Computed values

HSE06 gives an As–C defect pair (AsSi–CO) in quartz (silicon(IV) oxide) (space group P3221) (ground-state configuration in each charge state) (remark: the supercell may bias an open shell's anisotropy; not checked against measurements) a transition level above the valence band top at a hydrostatic volume change of -1.5% (0/-1) of 5.220 eV, a transition level above the valence band top at a hydrostatic volume change of +1.5% (0/-1) of 5.170 eV, a transition level above the valence band top at -2% biaxial strain in the (001) plane (0/-1) of 5.282 eV, a transition level above the valence band top at +2% biaxial strain in the (001) plane (0/-1) of 5.089 eV, a transition level above the valence band top at -1% strain under uniaxial stress along [100] in the most favourable orientation (0/-1) of 5.212 eV and a transition level above the valence band top at +1% strain under uniaxial stress along [100] in the most favourable orientation (0/-1) of 5.159 eV.